We ran r²SCAN on Al₂CdO₄ in P4̄2m and found that its lowest optical-branch frequency at the BZ center (negative for an imaginary mode) is 111.8 cm⁻¹, its direction-averaged lattice contribution to the thermal conductivity at 300 K is 19.30 W/(m·K), its lattice thermal conductivity perpendicular to the c axis at 300 K is 23.35 W/(m·K), its c-axis phonon thermal conductivity κph at T = 300 K is 11.20 W/(m·K) and its κl,avg (300 K, no isotope scattering) is 19.62 W/(m·K).

We ran MACE-MPA-0 (machine-learned potential) on BeSe₂Zn in R3m and found that its average volume per atom is 20.6 Å^3/atom.

When AlInSb₂ in P4̄m2 (+1.6% (001) biaxial strain) is calculated with PET-MAD-S 1.6+D3(BJ) (machine-learned potential), the lowest optical-branch frequency at the BZ center (negative for an imaginary mode) is 42.16 cm⁻¹.

When Al₅Ge₃ in P1 is calculated with r²SCAN (remark: doubtful: it relaxed to a cell whose proportions differ from the given one's by over 8%), the formation energy from the elements is 0.14 eV/atom.

When Si₇Sn in Cm (+0.8% (001) biaxial strain) is calculated with GW (G₀W₀@HSE06), the calculated Eg (direct) is 1.199 eV.

We ran TASK on Pb₃S₃TeZn in R3m and found that its electron band mass is 0.53 m_e.

When AgCaPd₂Zn₂ in P3̄m1 is calculated with HSE03, the average volume per atom is 18.6 Å^3/atom.

When InO₄P in Cmmm ([010]–[100] shear strain: +5.4%) is calculated with HSE, the avg. NN distance rNN is 1.763 Å, the shortest P nearest-neighbour distance is 1.627 Å and the distance from phosphorus to the furthest atom in its first coordination sphere is 1.816 Å.

We ran SevenNet-l3i5 (machine-learned potential) on CoLa₂Ru₃ in R3̄m and found that its elastic constant C11 is 142.2 GPa, its elastic constant C12 is 142.9 GPa, its elastic constant C13 is 105.8 GPa, its elastic constant C33 is 127.3 GPa and its elastic constant C44 is 9.96 GPa.

When CuFeNi₂ in P4/mmm is calculated with DFT-LDA, the net magnetization is 0.85 μ_B/atom.

When Fe₃MoSi₂ in P4/mmm is calculated with HSE, the lowest optical-branch frequency at the BZ center (negative for an imaginary mode) is 142.5 cm⁻¹.

We ran SevenNet-0 (machine-learned potential) on AlCaSiZn₂ in I4̄m2 and found that its formation energy from the elements is -0.28 eV/atom.

We ran HLE16 on MgCdSi2P4 in I-4 and found that its ε∞ (isotropic average) is 7.509 and its isotropically averaged refractive index n(λ → ∞) is 2.740.

We ran r²SCAN on AlNi₄Y in Cmmm (remark: without LO-TO splitting) and found that its highest phonon wavenumber at q = 0 (without LO–TO splitting) is 394 cm⁻¹.

We ran HSE on Al₃CoNiRu in P4mm (+2% (110) biaxial strain) and found that its calculated energy band gap is 0.00 eV.

When AlCoNiTi in F4̄3m is calculated with HSE (remark: doubtful: it includes the strain energy of another functional's geometry), the formation energy from the elements is -0.75 eV/atom.

When In3Ga2AsSb4 in R3m is calculated with PET-MAD-S 1.6 (machine-learned potential), the compression modulus is 46 GPa.

We ran r²SCAN on Al5PAs2Sb2 in Imm2 and found that its lowest optical-branch frequency at the BZ center (negative for an imaginary mode) is 63.57 cm⁻¹.

We ran r²SCAN on KAuSe2O8 in P-1 (remark: doubtful: the cell's symmetry or starting geometry may have kept it from a lower structure) and found that its calculated Eg (direct) is 2.599 eV.

When TaRh5 in P-62m is calculated with PET-MAD-S 1.6 (machine-learned potential), the lowest optical-branch frequency at the BZ center (negative for an imaginary mode) is 131.7 cm⁻¹.

When HKS in P2₁/m (+2.4% equibiaxial strain in (001), other strain components zero) is calculated with PET-OMAD-S (machine-learned potential), the energy difference ΔE with respect to the unstrained lattice is 2.990 meV per atom and the mean in-plane stress σ∥ (positive = tensile) is 0.840 GPa.

When Cd₂S₃TeZn₂ in R3m (-1% (0001) biaxial strain) is calculated with HISS+SOC, the calculated energy band gap is 0.44 eV.

When ScZnZr₂ in P4mm is calculated with r²SCAN, the intrinsic resistivity at 300 K is 131.8 μΩ-cm.

When Br₄KPdRb in Pmmm (at 6 GPa) is calculated with DFT-LDA, the calculated Eg (direct) is 0.646 eV.